Simulation summary

| Formula | Case | Method | Remark | log₁₀ of the second-order rate constant (cm³ molecule⁻¹ s⁻¹) in the infinite-pressure limit at 100 °C | log₁₀ of the second-order rate constant (cm³ molecule⁻¹ s⁻¹) in the infinite-pressure limit at 200 °C | log₁₀ of the second-order rate constant (cm³ molecule⁻¹ s⁻¹) in the infinite-pressure limit at 300 °C | log₁₀ of the second-order rate constant (cm³ molecule⁻¹ s⁻¹) in the infinite-pressure limit at 400 °C |
|---|---|---|---|---|---|---|---|
| gas-phase reaction WCl6 + CH3SH → W(CH3S)Cl5 + HCl | - | transition-state theory with Eckart tunneling on r2SCAN-D4//ωB97X-D3(BJ) (ωB97X-V for some structures) | the same calculation in ωB97M-V missed its lab check on rates | -25.6 | -23.1 | -21.5 | -20.3 |
| gas-phase abstraction reaction of Al(CH3)2Cl with CF3 to give Al(CH2)(CH3)Cl and CHF3 | - | transition-state theory with Eckart tunneling on PW6B95-D3(BJ)//ωB97X-D3(BJ) | - | -18.4 | -17.7 | -17.2 | -16.8 |
| gas-phase protolysis MoH2(EtCp)2 + CH3OH → MoH(CH3O)(EtCp)2 + H2 | - | transition-state theory with Eckart tunneling on r2SCAN-D4//ωB97X-D3(BJ) | the same calculation in ωB97M-V missed its lab check on rates | -42.3 | -36.5 | -32.7 | -29.9 |
| gas-phase reaction Hf(CH3O)(MeCp)2(CH3) + cyclo[CH2SiH2CH2SiH2] → Hf(CH2SiH2CH2SiH2(cyclo[CHCHCHCHC(CH3)]))(CH3O)(MeCp)(CH3) | second reactant: a molecular model of a carbosilane ring of two Si; surface modeled: a low-k organosilicate | transition-state theory with Eckart tunneling on r2SCAN-D4//ωB97X-D3(BJ) | not checked against measurements; another of the model's groups binds in the highest saddle, which may lie too low | -43.6 | -37.7 | -33.9 | -31.2 |